Within BLYP, CdCu4S5 (No. 160) is found to have a density of states within about 0.2 eV of the Fermi level of 0.868 states/eV per atom.
Within HSE06, ordered In0.25Al0.75N (No. 156) (at 4 GPa) is found to have a theoretical band gap of 2.61 eV.
Within LDA, SnPb2SiGe4 (Amm2) (+1.5% biaxial strain in the (010) plane, other dimensions held) is found to have an energy relative to the unstrained cell of 4.822 meV/atom and a mean in-plane stress, positive in tension of 1.880 GPa.
manganese(II) telluride (No. 194) (+6.75% shear strain between [11-20] and [0001]) was studied in PBE, where its magnetic moment equals 0.00 μB per atom.
PS3Ti (No. 148) (on the lattice of TiPSe3) was studied in PBE+D3(BJ), where its magnetic moment equals 0.14 μB per atom.
hexagonal La2O3 (P-3m1) (-2% uniaxial strain along [0001]) was studied in PBE (remark: doubtful), where its electron effective mass equals 1.43 electron masses.
An atomically thin sheet of CaCdCl4 (+3% uniaxial strain in its plane, at right angles to a shortest lattice vector) was studied in PET-OMat-S (machine-learned potential), where its lowest optical phonon at the zone centre (negative if imaginary) equals 54.45 cm⁻¹.
Within vdW-DF-cx, ilmenite-type LN is found to have a lowest optical phonon at the zone centre (negative if imaginary) of 172.4 cm⁻¹.
trimolybdenum phosphide (No. 121) (-3.6% biaxial strain in the (001) plane) was studied in PBE, where its density of states within about 0.4 eV of the Fermi level equals 0.683 states/eV per atom.
Al4P3As (Cm) was studied in RPBE+D3 (remark: doubtful), where its electron effective mass equals 0.33 electron masses.
AlN3Sc2 (No. 164) (+2% uniaxial strain along [11-20]) was studied in r²SCAN, where its volume equals 10.5 Å³ per atom.
HfO8SiZr2 (No. 21) was studied in SevenNet-0 (machine-learned potential), where its formation energy equals -3.13 eV per atom.